First-principles data

Crystal & Symmetry & Case & Functional & Remark & Result & lab value \\
\hline
SrGeTeS6 (11-20) & P312, No. 149 & 6.3 Å slab & PBEsol & doubtful: the cells may differ in a second way, such as a distortion that only some of them made, so their differences needn't come from the stated change & calculated Eg^dir 1.798 eV & - \\
Co2NiSi6 & P-3m1, No. 164 & - & r2SCAN & - & mean atomic volume 12.6 Å3/atom & - \\
HfCoGa & P-62m, No. 189 & - & PBEsol & - & near-Fermi-level density of states (DOS, window half-width ≈ 0.2 eV) 0.692 states/eV per atom & - \\
Hf4CN3 & R-3m & - & PBEsol & - & mean atomic volume 11.6 Å3/atom & - \\
AuAgIn & R3m, No. 160 & - & MACE-MPA-0 (machine-learned potential) & - & bulk modulus 63 GPa & - \\
SiGe (001) & C2/c, No. 15 & 11.1 Å thick hydrogen-passivated film & LDA & - & IP 4.92 eV & - \\
Fe3Co4Ni5 & Pm, No. 6 & substitutional Au impurity at the Ni site (site 5 of 5), doped with 20% gold & LAK & - & near-Fermi-level density of states (DOS, window half-width ≈ 0.4 eV) 0.547 states/eV per atom; spin polarisation of the electronic states near the Fermi level -51.70 %; cell spin magnetic moment 18.54 μ_B; highest spin moment of any atom 3.113 μ_B & - \\
NiHgAl4 (11-20) & R-3m, No. 166 & 4.1 Å slab & LDA & - & calculated VBM–CBM gap 0.00 eV & - \\
zinc-blende InP & F-43m & (110) surface, 12.5 Å film & HSE06@PBE & - & calculated VBM–CBM gap 1.77 eV & bulk InP (zinc blende, F-43m): band gap 1.34 eV (300 K) \\
Cu2In2HfSnO8 & Imm2, No. 44 & - & LDA & doubtful: the cell and its end members may not have kept one structure & energy relative to the composition-weighted average of CuInSnO4 and CuInHfO4 in their Imma forms 62.25 meV/atom & - \\
4H-zinc sulfide & P63mc, No. 186 & - & WC & - & calculated maximum gap around the Fermi energy 2.080 eV; calculated ε(lowest unoccupied) − ε(highest occupied) 2.080 eV & band gap 3.85 eV (4H) \\
SiGeO4 & P-421m & - & HSE06@PBE & - & calculated Eg^dir 4.552 eV & - \\
Ge2InSbTe5 & P3m1 & As substituting for Te (site 3 of 5), 1 in 20 & PET-MAD-S 1.6 (machine-learned potential) & doubtful: it includes the strain energy of another functional's geometry & substitutional energy 0.68 eV & - \\
CaF2-type cobalt disilicide & - & substitutional Ge impurity at the Si site, 1/16 substitution & LDA & - & near-Fermi-level density of states (DOS, window half-width ≈ 0.4 eV) 0.375 states/eV per atom & - \\
W2S3Se & P2/m, No. 10 & atomically thin sheet, 2-layer slab & HSE06 & - & calculated Eg^dir 2.111 eV & - \\
TiWCN (11-20) & P3m1, No. 156 & 5.7 Å slab & PBEsol & - & work function 4.16 eV & - \\